Computed values

At the r²SCAN level, CaCO3 [P21] (remark: has imaginary modes) shows a phonon ω$_{min}$ (imaginary modes negative) of -49 cm⁻¹, a max. phonon frequency of 1578 cm⁻¹ and a highest LO phonon frequency at Γ of 1578 cm⁻¹.
At the r²SCAN + spin-orbit coupling level, holes in Ag$_2$GeTe$_2$S [Cmc2$_1$, No. 36] (remark: The undoped crystal's own electrons and holes change the coefficient by 10 μV/K or more up to 10¹⁸ per cm³ at 300 K, up to 10¹⁹ at 600 K and up to 10²⁰ at 900 K, and the second set's often at heavier doping and lower temperature too. Those values, of which some even have their sign reversed, hang on the gap, and on giving electrons and holes the same relaxation time. r2SCAN usually makes a gap too narrow. HSE06 gives these bands a gap of 0.62 eV) shows a maximum S²σ/τ at 300 K of 6.7 ×10¹⁰ W/(m K² s), a maximum S²σ/τ at 600 K of 20 ×10¹⁰ W/(m K² s) and a maximum S²σ/τ at 900 K of 31 ×10¹⁰ W/(m K² s).
At the HSE06 + spin-orbit coupling level, electron carriers in indium tin sulfide (In$_2$Sn$_3$S$_7$) [P2$_1$/m, No. 11] shows a maximum S²σ/τ at 300 K of 9.6 ×10¹⁰ W/(m K² s), a maximum S²σ/τ at 600 K of 20 ×10¹⁰ W/(m K² s) and a maximum S²σ/τ at 900 K of 25 ×10¹⁰ W/(m K² s).
According to HSE06 + spin-orbit coupling, holes in barium tritelluride (BaTe$_3$) [P$\bar{4}$2$_1$m, No. 113] has a maximum S²σ/τ at 300 K of 23 ×10¹⁰ W/(m K² s), a maximum S²σ/τ at 600 K of 41 ×10¹⁰ W/(m K² s) and a maximum S²σ/τ at 900 K of 54 ×10¹⁰ W/(m K² s).
According to r²SCAN+rVV10, potassium magnesium chloride (K$_2$Mg$_3$Cl$_8$) [C2/m, No. 12] has a lattice vibrational free energy at 50 K of 32 meV per atom, a lattice vibrational free energy at 100 K of 28 meV per atom, a lattice vibrational free energy at 200 K of 9 meV per atom, a lattice vibrational free energy at 298 K of -20 meV per atom, a lattice vibrational free energy at 600 K of -154 meV per atom and a lattice vibrational free energy at 1000 K of -390 meV per atom.
At the r²SCAN level, SrCaLaSbO$_6$ [Pc, No. 7] shows an electron polaron coupling constant α of 2.55, an E$_b$ (electron polaron) of 155 meV, an electron-polaron mass m$_{pol}$ of 1.1 m0 and an effective longitudinal optical phonon frequency of 59 meV.
According to r²SCAN+rVV10 and r²SCAN, Mo2SeS3 [P3m1] has a maximum thickness-shear electromechanical coupling coefficient k² of 0.3 %, a thin-film piezo coefficient e31f (max.) of 0.01 C m⁻² and a largest piezoelectric energy harvesting (PEH) figure of merit of 0 GPa.
According to r²SCAN + spin-orbit coupling, electron carriers in magnesium beryllium selenide (MgBe$_2$Se$_3$) [Cc, No. 9] has a maximum PF/τ at 300 K with a Seebeck coefficient of at least 100 μV/K in magnitude of 2.7 ×10¹⁰ W/(m K² s) and a maximum PF/τ at 600 K with a Seebeck coefficient of at least 100 μV/K in magnitude of 20 ×10¹⁰ W/(m K² s).
At the r²SCAN+U level, rhombohedral BFO shows a (s$_{11}$ + s$_{12}$) at T = 0 K of 3.20 1/TPa, a 0 K compliance matrix element S$_{13}$ of -0.95 1/TPa and a 0 K compliance matrix element S$_{33}$ of 7.06 1/TPa.
At the r²SCAN level, YZnSbO [P4/nmm] shows a specific heat at constant volume at 298 K of 0.310 J/(g K).
At the r²SCAN level, bismuth magnesium tin oxide (Bi$_2$MgSnO$_6$) [R3, No. 146] shows a stiffness coefficient c$_{15}$ of -3.3 GPa.
According to r²SCAN + spin-orbit coupling, electrons in CuRhS2 [R-3m] (remark: The undoped crystal's own electrons and holes change the coefficient by 10 μV/K or more up to 10¹⁹ per cm³ at 900 K, and the second set's often at heavier doping and lower temperature too. Those values hang on the gap, and on giving electrons and holes the same relaxation time. r2SCAN usually makes a gap too narrow. HSE06 gives these bands a gap of 1.65 eV) has a Seebeck coefficient at 900 K and a carrier concentration of 1e+18 cm⁻³ of -402 μV K⁻¹, a Seebeck coefficient at 900 K and a carrier concentration of 1e+19 cm⁻³ of -464 μV K⁻¹, a Seebeck coefficient at 900 K and a carrier concentration of 1e+20 cm⁻³ of -286 μV K⁻¹ and a Seebeck coefficient at 900 K and a carrier concentration of 1e+21 cm⁻³ of -129 μV K⁻¹.
At the r²SCAN level, ErPdTl intermetallic [P$\bar{6}$2m, No. 189] shows an average Er vibrational frequency ω$_{av}$ of 84 cm⁻¹, an average Pd vibrational frequency ω$_{av}$ of 108 cm⁻¹ and an average Tl vibrational frequency ω$_{av}$ of 85 cm⁻¹.
According to HSE06, the Au 4f7/2 photoelectron line of Mg$_2$Au intermetallic [Pnma, No. 62] has a binding energy below the Fermi energy of 83.87 eV.
According to r²SCAN+rVV10, MgGaAlTe2Se2 [C2] has an average Mg vibrational frequency ω$_{av}$ of 230 cm⁻¹, an average Ga vibrational frequency ω$_{av}$ of 169 cm⁻¹, an average Al vibrational frequency ω$_{av}$ of 300 cm⁻¹, an average Te vibrational frequency ω$_{av}$ of 105 cm⁻¹ and an average Se vibrational frequency ω$_{av}$ of 140 cm⁻¹.
At the r²SCAN level, BaZnTe2O7 [#40] (at 300 K) shows a κ$_L$,a of 4.6 W m⁻¹ K⁻¹, a lattice thermal conductivity along [010] of 1.7 W m⁻¹ K⁻¹ and a κ$_L$,c of 3.4 W m⁻¹ K⁻¹.
At the r²SCAN level, rubidium lead chromium oxide (Rb$_2$PbCr$_2$O$_8$) [R$\bar{3}$m, No. 166] shows a volume of 16.1 Å³ per atom.
At the r²SCAN+rVV10 level, α-vanadium(V) oxide [Pmmn, No. 59] (at 600 K) shows a phonon thermal conductivity of 3.6 W m⁻¹ K⁻¹, a phonon thermal conductivity of the isotopically pure crystal of 3.6 W m⁻¹ K⁻¹, a lattice thermal conductivity at a grain size of 100 nm of 3.2 W m⁻¹ K⁻¹, a lattice thermal diffusivity (D$_{lat}$) of 1.2 mm²/s, a C$_V$ of 3.01 MJ/(m³ K) and a heat-capacity-weighted phonon–phonon linewidth in per cent of frequency of 5.6.
At the r²SCAN level, Ba$_2$Sn intermetallic [Pnma, No. 62] shows a root-mean-square displacement of barium atoms along a at 298 K of 0.155 Å, a root mean square displacement (RMSD) of Ba along the crystallographic b axis at 298 K of 0.152 Å, a root-mean-square displacement of barium along the c axis at 298 K of 0.143 Å, a root-mean-square displacement of tin atoms along a at 298 K of 0.149 Å, a root mean square displacement (RMSD) of Sn along the crystallographic b axis at 298 K of 0.135 Å and a root-mean-square displacement of tin along the c axis at 298 K of 0.135 Å.
According to r²SCAN, double perovskite Ba$_2$YOsO$_6$ (at 600 K) has a phonon thermal conductivity of 3.1 W m⁻¹ K⁻¹, a phonon thermal conductivity of the isotopically pure crystal of 3.1 W m⁻¹ K⁻¹, a lattice thermal conductivity at a grain size of 100 nm of 2.6 W m⁻¹ K⁻¹, a lattice thermal diffusivity (D$_{lat}$) of 1.2 mm²/s, a C$_V$ of 2.67 MJ/(m³ K) and a heat-capacity-weighted phonon–phonon linewidth in per cent of frequency of 3.5.
According to r²SCAN, strontium scandate (SrSc$_2$O$_4$) [Cmcm, No. 63] has a frequency of the highest polar LO mode of 703 cm⁻¹.
At the r²SCAN level, monazite-type bismuth(III) phosphate [P2$_1$/c, No. 14] shows a root-mean-square displacement of oxygen atoms along a at 298 K of 0.093 Å, a root mean square displacement (RMSD) of O along the crystallographic b axis at 298 K of 0.097 Å and a root-mean-square displacement of oxygen along the c axis at 298 K of 0.096 Å.
At the r²SCAN level, BaUO$_2$(PO$_4$)F [P2$_1$/c, No. 14] (at 300 K) shows a phonon frequency below which 50% of the heat is carried for a grain size of 100 nm of 45 cm⁻¹ and a phonon frequency below which 90% of the heat is carried for a grain size of 100 nm of 321 cm⁻¹.
According to r²SCAN, copper cadmium gallium sulfide (CuCdGaS$_3$) [Cm, No. 8] has a static k value of 10.3.